CsKCa2Sb2 (P4mm), on the lattice of CsKCa2Bi2
functional: DD-RSH-CAM
computed smallest valence-to-conduction band gap at the same k-point: 2.389 eV
median energy of optical transitions: 4.438 eV

RbInS2 (R-3m), on the lattice of RbRhS2
functional: HSE06 hybrid DFT
computed smallest valence-to-conduction band gap at the same k-point: 4.060 eV

Ca4Zn2N2AsP (Pm), on the lattice of Sr4Zn2N2AsP
functional: mBEEF
computed smallest valence-to-conduction band gap at the same k-point: 1.139 eV

In2Ga3P5 (Cm), -1.2% uniaxial strain along [010]
functional: HSE06 hybrid DFT
remark: doubtful: the k-mesh, or the interpolation on it, may be too coarse
computed smallest valence-to-conduction band gap at the same k-point: 2.020 eV
measured: Ga0.6In0.4P (alloy, F-43m): band gap = 1.85 eV (approximate; 30-35 nm film made by In ion implantation of GaP(111) and annealing)